Computed values

PBEsol predicts that B at the Σ5 (210)[001] symmetric tilt grain boundary in fcc Ir (one solute atom per 0.83 nm²) (remark: only its sign in r2SCAN was checked against measurements; the fracture surfaces are metastable) has a Rice-Wang change in the work of separation per solute atom (negative if embrittling) (solute at its most stable site on either fracture surface) of -0.15 eV.
r2SCAN predicts that chlorine at the Σ7 (111) twist boundary in face-centered cubic copper (one solute per 1.16 nm² of boundary area) (remark: only its sign was checked against measurements) has a Rice-Wang change in the work of separation per solute atom (negative if embrittling) (solute left where the cleavage finds it) of -2.52 eV and a change in the work of separation per area (solute left where the cleavage finds it) of -0.35 J/m².
r2SCAN gives C segregant at the O-terminated Mo(110)/SiO2(0001) coincidence interface (SiO2 as α-quartz) (solute coverage 1 atom per 1.19 nm², 17:6 coincidence cell, 4.7° rotation, SiO2 strained -0.9% and -4.3%) (remark: this method missed its lab check; an idealized interface, with no sites tried inside the SiO2; the partner has distorted; the conductor would break within itself first; the fracture surfaces are metastable; the bare oxygen-rich face may have a lower form) a Rice-Wang change in the work of separation per solute atom (negative if embrittling) (solute on the Mo fracture surface) of -0.47 eV and a change in the work of separation per area (solute on the Mo fracture surface) of -0.06 J/m².
r2SCAN gives Sb substituting for Si at the (111) twin boundary in MnP-type NiSi (one solute atom per 1.14 nm²) (remark: not checked against measurements; the cut leaves faces that lie above the crystal's plain ones) a Rice-Wang change in the work of separation per solute atom (negative if embrittling) (solute at its most stable site on either fracture surface) of -1.87 eV, a change in the work of separation per area (solute at its most stable site on either fracture surface) of -0.26 J/m² and a free-surface segregation energy from a substitutional site in bulk NiSi (negative if bound) (solute at its most stable site on either fracture surface) of -2.39 eV.
r2SCAN gives C at the (11-21)[1-100] symmetric tilt grain boundary in hcp Ru (one solute atom per 0.84 nm²) (remark: only its sign was checked against measurements; the host has moments that may be an artifact) a Rice-Wang change in the work of separation per solute atom (negative if embrittling) (solute at its most stable site on either fracture surface) of -1.38 eV and a change in the work of separation per area (solute at its most stable site on either fracture surface) of -0.26 J/m².
RPBE predicts that substitutional Cl on the Si sublattice at the (211) twin boundary in C11b MoSi2 (one solute per 0.85 nm² of boundary area) (remark: not checked against measurements) has a Rice-Wang change in the work of separation per solute atom (negative if embrittling) (solute at its most stable site on either fracture surface) of -3.51 eV.
rev-vdW-DF2 gives interstitial C at the coincidence interface of tetragonal MoSi2(110) with two sheets of graphene (one solute atom in 0.71 nm², cells matched 4:13 at the surfaces, in-plane twist 13.9°, graphene strains 2.1% and 1.8%) (remark: the same calculation in r2SCAN missed its lab check; an idealized interface, with no sites tried inside the graphene) a Rice-Wang change in the work of separation per solute atom (negative if embrittling) (solute on the MoSi2 fracture surface) of -0.20 eV.
RPBE gives H at the coincidence interface of Mo(110) with N-terminated wurtzite AlN(000-1) (one solute atom per 0.84 nm², matched at 6:5 surface cells, rotated by 19.5°, AlN strained by 1.4% and -0.6%) (remark: the same calculation in r2SCAN missed its lab check; an idealized interface, with no sites tried inside the AlN) a Rice-Wang change in the work of separation per solute atom (negative if embrittling) (solute on the Mo fracture surface) of -0.80 eV.
PBEsol predicts that the Mn atom at the Mo/Ta coincidence interface with Mo(110) ∥ bcc Ta(110) (area per solute 0.63 nm², surface cell ratio 9:8, relative rotation 19.5°, residual Ta strain 1.1% / 1.1%) (remark: the same calculation in r2SCAN missed its lab check; an idealized interface, with no sites tried inside the Ta; an atom of the conductor has entered the other material) has a Rice-Wang change in the work of separation per solute atom (negative if embrittling) (solute on the Mo fracture surface) of 0.01 eV.
PBEsol gives Ta at the Σ13 (431)[-111] symmetric tilt grain boundary in bcc Mo (one solute atom per 1.01 nm²) (remark: only its sign in r2SCAN was checked against measurements) a Rice-Wang change in the work of separation per solute atom (negative if embrittling) (solute at its most stable site on either fracture surface) of 0.23 eV.
PBEsol gives Cu_Si at the Σ11 (113)[1-10] symmetric tilt grain boundary in CaF2-type NiSi2 (one solute per 0.72 nm² of boundary area) (remark: not checked against measurements) a Rice-Wang change in the work of separation per solute atom (negative if embrittling) (solute left where the cleavage finds it) of 1.13 eV.
PBEsol predicts that interstitial C at the coincidence interface of NiAl(110) with O-terminated α-quartz SiO2(0001) (solute coverage 1 atom per 1.74 nm², 15:8 coincidence cell, 30° rotation, SiO2 strained 2.9% and 0.8%) (remark: the same calculation in r2SCAN missed its lab check; an idealized interface, with no sites tried inside the SiO2; the partner has distorted; the conductor would break within itself first; the fracture surfaces are metastable; the bare oxygen-rich face may have a lower form) has a Rice-Wang change in the work of separation per solute atom (negative if embrittling) (solute on the NiAl fracture surface) of -0.28 eV.
PBEsol predicts that silicon at the coincidence-lattice interface between the (110) face of Mo and the (0001) face of Ru (area per solute 1.05 nm², surface cell ratio 15:16, relative rotation 24.7°, residual Ru strain 3% / 0.9%) (remark: the same calculation in r2SCAN missed its lab check; an idealized interface, with no sites tried inside the Ru) has a Rice-Wang change in the work of separation per solute atom (negative if embrittling) (solute on the Ru fracture surface) of 0.05 eV.
RPBE+D4 gives H solute at the Rh(111)∥BLG coincidence-lattice interface (one solute atom in 0.81 nm², cells matched 13:16 at the surfaces, in-plane twist 13.9°, graphene strains -1.6% and -1.6%) (remark: the same calculation in r2SCAN missed its lab check; an idealized interface, with no sites tried inside the graphene) a Rice-Wang change in the work of separation per solute atom (negative if embrittling) (solute on the graphene fracture surface) of 1.81 eV.
PBEsol gives the (211) twin boundary of C11b WSi2 with an interstitial H atom (one solute per 0.85 nm² of boundary area) (remark: not checked against measurements) a Rice-Wang change in the work of separation per solute atom (negative if embrittling) (solute left where the cleavage finds it) of -0.97 eV.
PBEsol predicts that manganese substituting for aluminum at the Σ3 (112)[1-10] symmetric tilt grain boundary in L1_2 Al3Sc (one solute per 1.64 nm² of boundary area) (remark: not checked against measurements; the cut leaves faces that lie above the crystal's plain ones) has a Rice-Wang change in the work of separation per solute atom (negative if embrittling) (solute at its most stable site on either fracture surface) of -0.51 eV.
r2SCAN gives O at the Σ5 (210)[001] symmetric tilt grain boundary in bcc W (one solute atom per 0.90 nm²) (remark: only its sign was checked against measurements) a Rice-Wang change in the work of separation per solute atom (negative if embrittling) (solute at its most stable site on either fracture surface) of -2.36 eV and a change in the work of separation per area (solute at its most stable site on either fracture surface) of -0.42 J/m².
RPBE predicts that NiAl (CsCl prototype), Σ5 (310)[001] symmetric tilt GB, Mo on Al site (one solute per 0.78 nm² of boundary area) (remark: not checked against measurements) has a Rice-Wang change in the work of separation per solute atom (negative if embrittling) (solute at its most stable site on either fracture surface) of 0.15 eV.
PBEsol predicts that Pt segregant at the N-terminated Cu(111)/TiN(111) coincidence interface (solute coverage 1 atom per 0.66 nm², 4:3 coincidence cell, 30° rotation, TiN strained -2.4% and -2.4%) (remark: the same calculation in r2SCAN missed its lab check; an idealized interface, with no sites tried inside the TiN) has a Rice-Wang change in the work of separation per solute atom (negative if embrittling) (solute on the TiN fracture surface) of 2.39 eV.
RPBE gives B substituting for Si at the (101) twin boundary in C54 TiSi2 (one solute atom per 0.80 nm², with a the shortest axis and c the longest) (remark: not checked against measurements) a Rice-Wang change in the work of separation per solute atom (negative if embrittling) (solute at its most stable site on either fracture surface) of -0.64 eV.
PBEsol predicts that H solute at the fcc Rh Σ5 (001) twist grain boundary (one solute per 0.72 nm² of boundary area) (remark: only its sign in r2SCAN was checked against measurements) has a Rice-Wang change in the work of separation per solute atom (negative if embrittling) (solute at its most stable site on either fracture surface) of -0.51 eV.
RPBE+D4 predicts that interstitial C at the coincidence interface of Si-terminated CoSi2(111) with two sheets of graphene (one solute atom in 1.10 nm², cells matched 3:7 at the surfaces, in-plane twist 10.9°, graphene strains 0.1% and 0.1%) (remark: the same calculation in r2SCAN missed its lab check; an idealized interface, with no sites tried inside the graphene) has a Rice-Wang change in the work of separation per solute atom (negative if embrittling) (solute on the graphene fracture surface) of 4.69 eV.
PBEsol predicts that W_Ir at the Σ3 (112)[1-10] STGB in CsCl-type IrAl (one solute per 0.88 nm² of boundary area) (remark: not checked against measurements) has a Rice-Wang change in the work of separation per solute atom (negative if embrittling) (solute at its most stable site on either fracture surface) of 0.40 eV.
RPBE predicts that C at the coincidence interface of Ru(0001) with bcc Ta(110) (area per solute 0.76 nm², surface cell ratio 6:5, relative rotation 19.5°, residual Ta strain 0.2% / -1.8%) (remark: the same calculation in r2SCAN missed its lab check; an idealized interface, with no sites tried inside the Ta; the conductor would break within itself first) has a Rice-Wang change in the work of separation per solute atom (negative if embrittling) (solute on the Ta fracture surface) of -1.04 eV.